DFT results

ScSi2 in I41/amd, #141 by r²SCAN => B_0 93 GPa
Zr2CoCuGe2 in P21/m by r²SCAN => B_0 145 GPa
Zr2Mn3Ni in R-3m, #166 by r²SCAN => B_0 109 GPa
Ni12SiAs3 in P4/mmm, #123 by r²SCAN => B_0 208 GPa
Sc4HfN4 in I4/m, #87 by r2SCAN+rVV10 => B_0 183 GPa
NbNiP in Pnma by r²SCAN => B_0 234 GPa
Li2CdSiO4 in Pnma, #62 by r²SCAN => B_0 89 GPa
LiPd2Cu in P4/mmm, #123 by r²SCAN => B_0 129 GPa
TbCu2In in Fm-3m, #225 by r²SCAN => B_0 96 GPa
Ti5CoSb2 in I4/mcm, #140 by r²SCAN => B_0 118 GPa
Rh5Pt in Cmmm, #65 by r²SCAN => B_0 281 GPa
MnTi3Se6 in R-3, #148 by r2SCAN+rVV10 => B_0 54 GPa